First-principles data

[r2SCAN+U] K3V3O8 [#164]: volumetric swelling on lithium uptake = 2.6 %, average Li intercalation voltage = 1.17 V, energy above competing phases after full Li insertion = 58 meV/atom, inserted Li per f.u. = 1, average binding energy of interstitial Li = 1.17 eV
[r2SCAN+U] V6O13 (hexavanadium tridecaoxide) [#12]: volumetric swelling on lithium uptake = 7.3 %, average Li intercalation voltage = 2.66 V, energy above competing phases after full Li insertion = 53 meV/atom, inserted Li per f.u. = 2, average binding energy of interstitial Li = 2.66 eV
[r2SCAN+U] orthorhombic perovskite CaVO3: volumetric swelling on lithium uptake = 13.7 %, average Li intercalation voltage = 0.83 V, energy above competing phases after full Li insertion = 160 meV/atom, inserted Li per f.u. = 1, average binding energy of interstitial Li = 0.83 eV
[r2SCAN+U] SrNiTeO6 [#149]: volumetric swelling on lithium uptake = 7.7 %, average Li intercalation voltage = 3.56 V, energy above competing phases after full Li insertion = 25 meV/atom, inserted Li per f.u. = 1, average binding energy of interstitial Li = 3.56 eV